crystal	space group	functional	static permittivity that screens a point charge
Na2Ga2GeS6	Fdd2	r²SCAN	8.2
PbSO$_3$	Pnma, orthorhombic	r²SCAN	27.8
SrPb$_3$S$_4$	P4/mmm, tetragonal	r2SCAN+rVV10	128.7